Crystal, Case, Functional, Remark, Result
"OH-covered bixbyite In2O3(111), bridging OH site density 3.4 per nm²", "reaction O-H* + Hf(NMe2)4 → O-Hf(NMe2)3* + HNMe2 (first ligand exchange), slab model with a 1.78 nm² lateral cell", r2SCAN+rVV10, -, transition-state Bader charge of the reacting H atom 0.57 e; transition-state Bader charge of the reacting Hf atom 2.50 e; transition-state Bader charge of the reacting N atom -1.22 e
wurtzite-phase ZnO(0001) ALD starting surface with 5.6 bridging hydroxyls (OH) per nm², "reaction O-H* + MoO2Cl2 → O-MoO2Cl* + HCl (first ligand exchange), slab model with a 1.08 nm² lateral cell", r2SCAN+rVV10, the polar slab has an unscreened field, transition-state Bader charge of the reacting H atom 0.56 e; transition-state Bader charge of the reacting Mo atom 2.58 e; transition-state Bader charge of the reacting Cl atom -0.69 e
"hydroxylated monoclinic ZrO2(-111), with 4.5 bridging OH per nm²", "reaction O-H* + MoOCl4 → O-MoOCl3* + HCl, 1.33 nm² cell", r2SCAN+rVV10, -, transition-state Bader charge of the reacting H atom 0.60 e; transition-state Bader charge of the reacting Mo atom 2.55 e; transition-state Bader charge of the reacting Cl atom -0.63 e
β-Si3N4(0001) with 6.0 NH2 and 6.0 NH per nm², "reaction N-H* + HfCp(NMe2)3 → N-Hf(C5H5)(NMe2)2* + HNMe2 (first ligand exchange), 1.50 nm² cell", r2SCAN+rVV10, -, transition-state Bader charge of the reacting H atom 0.47 e; transition-state Bader charge of the reacting Hf atom 2.39 e
bare Cu(111), "reaction [C4H9O3P]H* + Hf(OtBu)4 → [C4H9O3P]Hf(OtBu)3* + tBuOH (Hf(OtBu)4 = tetrakis(tert-butoxo)hafnium) at a full inhibitor layer of butylphosphonic acid (bound by BuPO3H2 → PC4H10O3* + ½ H2; 5.4 per nm²), less one molecule per cell,, 1.48 nm² cell", r2SCAN+rVV10, an unconfirmed saddle; the reference layer relaxed to a lower form, transition-state Bader charge of the reacting H atom 0.64 e; transition-state Bader charge of the reacting Hf atom 2.65 e
amorphous HfO2 with 6.7 OH per nm², "reaction [C6H5N]H* + Hf(NEtMe)4 → [C6H5N]Hf(NEtMe)3* + HNEtMe (Hf(NEtMe)4 = tetrakis(ethylmethylamido)hafnium) at a full inhibitor layer of aniline (bound by aniline + OH* → C6H6N* + H2O; 4.2 per nm²), 1.19 nm² cell", r2SCAN+rVV10, an unconfirmed saddle; one patch of a glass that a learned potential made, transition-state Bader charge of the reacting H atom 0.45 e; transition-state Bader charge of the reacting Hf atom 2.41 e
bare (0001) face of ruthenium, "reaction [C2H2N3]H* + HfCp(NMe2)3 → [C2H2N3]Hf(C5H5)(NMe2)2* + HNMe2 (HfCp(NMe2)3 = (cyclopentadienyl)tris(dimethylamido)hafnium) at a full inhibitor layer of 1,2,4-triazole (bound by triazole → C2H3N3*; 3.8 per nm²), less one molecule per cell,, 1.57 nm² of surface per supercell", r2SCAN+rVV10, an unconfirmed saddle, transition-state Bader charge of the reacting H atom 0.47 e; transition-state Bader charge of the reacting Hf atom 2.46 e
amorphous SiO2 film surface with an areal OH density of 4.1/nm², "reaction O-H* + Hf(NO3)4 → O-Hf(NO3)3* + HNO3 at a full inhibitor layer of (dimethylamino)trimethylsilane (bound by SiMe3(NMe2) + H* → SiC3H9* + C2H7N; 2.8 per nm²), 1.45 nm² of surface per supercell", r2SCAN+rVV10, one patch of a glass that a learned potential made; the slab has a lower form, transition-state Bader charge of the reacting H atom 0.63 e; transition-state Bader charge of the reacting Hf atom 2.72 e
bare (110) face of molybdenum, "reaction [C6H5N]H* + Hf(NMe2)4 → [C6H5N]Hf(NMe2)3* + HNMe2 (Hf(NMe2)4 = tetrakis(dimethylamido)hafnium) at a full inhibitor layer of aniline (bound by aniline → C6H6N* + ½ H2; 2.6 per nm²), 1.54 nm² of surface per supercell", r2SCAN+rVV10, -, transition-state Bader charge of the reacting H atom 0.44 e; transition-state Bader charge of the reacting Hf atom 2.46 e
hydroxylated β-Ga2O3(010) with 5.8 terminal and 5.8 bridging OH/nm², "reaction O-H* + Hf(NMe2)4 → O-Hf(NMe2)3* + HNMe2 (first ligand exchange), slab model with a 1.37 nm² lateral cell", r2SCAN+rVV10, other bonds change too, transition-state Bader charge of the reacting H atom 0.59 e; transition-state Bader charge of the reacting Hf atom 2.55 e; transition-state Bader charge of the reacting N atom -1.25 e
"TiN(111) terminated by a full O overlayer where the next N plane would sit, with one H per three O", "reaction O-H* + HfI4 → O-HfI3* + HI, 0.93 nm² of surface per supercell", r2SCAN+rVV10, -, transition-state Bader charge of the reacting H atom 0.51 e; transition-state Bader charge of the reacting Hf atom 2.26 e; transition-state Bader charge of the reacting I atom -0.52 e
amorphous Al2O3 film surface with an areal OH density of 7.2/nm², "reaction nPrCOOH → C4H7O2* + H* (nPrCOOH = butanoic acid), 1.11 nm² of surface per supercell", r2SCAN+rVV10, one patch of a glass that a learned potential made; the slab has a lower form, transition-state Bader charge of the reacting H atom 0.65 e
"hydroxylated anatase TiO2(001), with 4.7 terminal OH per nm²", "reaction O-H* + O-Ti(OiPr)3* → (O)2Ti(OiPr)2* + iPrOH (later ligand exchange; following O-H* + Ti(OiPr)4 → O-Ti(OiPr)3* + iPrOH; the grafted Ti is bonded to one O and one OH of the surface), 1.28 nm² cell", r2SCAN+rVV10, -, transition-state Bader charge of the reacting H atom 0.64 e; transition-state Bader charge of the reacting Ti atom 2.30 e
OH-covered a-Ta2O5 with 4.7 OH nm⁻², "reaction O-H* + AlEt3 → O-AlEt2* + C2H6 (first ligand exchange), slab model with a 1.27 nm² lateral cell", r2SCAN+rVV10, one patch of a glass that a learned potential made, transition-state Bader charge of the reacting H atom 0.51 e; transition-state Bader charge of the reacting Al atom 2.42 e; transition-state Bader charge of the reacting C atom -0.64 e
Cu2O(100) with 5.6 bridging OH per 100 Å² (model for the native oxide on copper), "reaction O-H* + HfI4 → O-HfI3* + HI, 1.43 nm² of surface per supercell", r2SCAN+rVV10, -, transition-state Bader charge of the reacting H atom 0.15 e; transition-state Bader charge of the reacting Hf atom 2.35 e; transition-state Bader charge of the reacting I atom -0.19 e
"AlN(0001) with every outermost Al atom capped, 75% by NH2 and 25% by NH3", "reaction N-H* + Hf(NEtMe)4 → N-Hf(NEtMe)3* + HNEtMe (Hf(NEtMe)4 = tetrakis(ethylmethylamido)hafnium), 1.00 nm² of surface per supercell", r2SCAN+rVV10, crowded by its periodic images; the polar slab has an unscreened field, transition-state Bader charge of the reacting H atom 0.49 e; transition-state Bader charge of the reacting Hf atom 2.41 e
"model of the native oxide film on cobalt, wurtzite CoO(0001) with bridging OH at a surface density of 5.7 nm⁻²", "reaction C5H7O2* + H2O → Hacac + OH* at a full inhibitor layer of acetylacetone (enol) (bound by Hacac + OH* → C5H7O2* + H2O; 2.8 per nm²), 1.40 nm² of surface per supercell", r2SCAN+rVV10, the saddle may be that of another motion, transition-state Bader charge of the reacting H atom 0.60 e
"otherwise H-covered GaN(0001), with one In atom in the nearest like top site that isn't bonded to the site", "reaction CH3* + H* → CH4(g) (recombinative desorption) at two neighbouring top atoms (Ga-CH3 and Ga-H), H on three top atoms in four, 1.05 nm² cell", r2SCAN+rVV10, -, transition-state Bader charge of the reacting H atom 0.09 e; transition-state Bader charge of the reacting C atom -0.42 e
a-WO3 surface (4.1 OH nm⁻²) representing the native oxide of tungsten, "reaction O-H* + MoO2Cl2 → O-MoO2Cl* + HCl at a full inhibitor layer of butanethiol (bound by BuSH + OH* → C4H9S* + H2O; 4.1 per nm²), less one molecule per cell,, 1.46 nm² of surface per supercell", r2SCAN+rVV10, one patch of a glass that a learned potential made, transition-state Bader charge of the reacting H atom 0.50 e; transition-state Bader charge of the reacting Mo atom 2.55 e; transition-state Bader charge of the reacting Cl atom -0.56 e
hydrogen-covered GaN(0001), "reaction GaCl(g) + H* → GaHCl* (insertion in a surface bond) at a surface Ga atom, H adatoms at 0.75 per surface atom, 1.05 nm² cell", r2SCAN+rVV10, -, transition-state Bader charge of the reacting H atom -0.33 e
amorphous InGaZnO4 with 6.9 OH per nm², "reaction O-H* + O-AlCl2* → (O)2AlCl* + HCl (later ligand exchange; following O-H* + AlCl3 → O-AlCl2* + HCl; the grafted Al is bonded to one O and one OH of the surface), 1.16 nm² cell", r2SCAN+rVV10, one patch of a glass that a learned potential made; the saddle covers only part of the step, transition-state Bader charge of the reacting H atom 0.60 e; transition-state Bader charge of the reacting Al atom 2.52 e; transition-state Bader charge of the reacting Cl atom -0.75 e